Simulation summary

We ran LDA+U on K2VI3F (space group Immm) and found that its total magnetic moment per atom is 0.43 μB/atom.
When tetragonal GeIrMn2 (space group #123) is calculated with r²SCAN+rVV10, the total magnetic moment per atom is 1.81 μB/atom.
When orthorhombic BCoNi (space group #69) is calculated with r²SCAN+rVV10, the total magnetic moment per atom is 0.48 μB/atom.
We ran r2SCAN meta-GGA on Cu2CdVS2Se2 (space group Fmm2) and found that its total magnetic moment per atom is 0.12 μB/atom.